[r²SCAN] Ga₄Rh₅Mg [No. 123]: resistivity times mean free path along worst axis = 30.8 ×10⁻¹⁶ Ω m²
[r²SCAN] Zn₂PtIr₂MgY₃ [No. 38]: resistivity times mean free path along worst axis = 23.4 ×10⁻¹⁶ Ω m²
[r²SCAN] EuPd2Pt3 [P6/mmm]: resistivity times mean free path along worst axis = 14.0 ×10⁻¹⁶ Ω m²
[r²SCAN] GaIn₄IrLa [No. 123]: resistivity times mean free path along worst axis = 22.8 ×10⁻¹⁶ Ω m²
[r²SCAN] Al₂In₂Sr [No. 139]: resistivity times mean free path along worst axis = 62.2 ×10⁻¹⁶ Ω m²
[r²SCAN] IrPdAgO₄ [No. 74]: resistivity times mean free path along worst axis = 146 ×10⁻¹⁶ Ω m²
[r²SCAN] PtRu₂Mg₃Y₂Gd [No. 38]: resistivity times mean free path along worst axis = 76.3 ×10⁻¹⁶ Ω m²
[r²SCAN+rVV10] ScPdNdTe₃ [No. 11]: resistivity times mean free path along worst axis = 690 ×10⁻¹⁶ Ω m²
[r²SCAN] Ga₆Ir₅Co [No. 65]: resistivity times mean free path along worst axis = 20.4 ×10⁻¹⁶ Ω m², spin polarisation of current = -8 %
[r²SCAN] Al₃CuPd₁₂ [No. 123]: resistivity times mean free path along worst axis = 15.3 ×10⁻¹⁶ Ω m²
[r²SCAN] Ga₂PtY₅ [No. 55]: resistivity times mean free path along worst axis = 74.7 ×10⁻¹⁶ Ω m²
[r²SCAN] NiY₂Ge [No. 11]: resistivity times mean free path along worst axis = 154 ×10⁻¹⁶ Ω m²
[r²SCAN] InAuBa₂ [No. 123]: resistivity times mean free path along worst axis = 47.3 ×10⁻¹⁶ Ω m²
[r²SCAN] Al₂AuMg₆ [No. 189]: resistivity times mean free path along worst axis = 15.8 ×10⁻¹⁶ Ω m²
[r²SCAN] Zn₄Au₃AgCa₂ [No. 115]: resistivity times mean free path along worst axis = 22.9 ×10⁻¹⁶ Ω m²
[r²SCAN] Rh₆Mg₅Y [No. 65]: resistivity times mean free path along worst axis = 11.8 ×10⁻¹⁶ Ω m²
[r²SCAN] CoNbZr [No. 69]: resistivity times mean free path along worst axis = 16.2 ×10⁻¹⁶ Ω m²
[r²SCAN] NiSrAs [No. 109]: resistivity times mean free path along worst axis = 22.8 ×10⁻¹⁶ Ω m²
[r²SCAN] Ba8RhAg6 [R-3]: resistivity times mean free path along worst axis = 45.7 ×10⁻¹⁶ Ω m²
[r²SCAN] GaRu₅V₄ [No. 123]: resistivity times mean free path along worst axis = 48.9 ×10⁻¹⁶ Ω m², spin polarisation of current = 17 %
[r²SCAN] Pu [No. 194]: resistivity times mean free path along worst axis = 20.6 ×10⁻¹⁶ Ω m²
[r²SCAN] Ni₄Hf₃As₄ [No. 6]: resistivity times mean free path along worst axis = 199 ×10⁻¹⁶ Ω m²
[r²SCAN] Mg₆ScLa [No. 123]: resistivity times mean free path along worst axis = 17.3 ×10⁻¹⁶ Ω m²
[r²SCAN] Tb3Rh3Ga8 [Immm]: resistivity times mean free path along worst axis = 30.3 ×10⁻¹⁶ Ω m²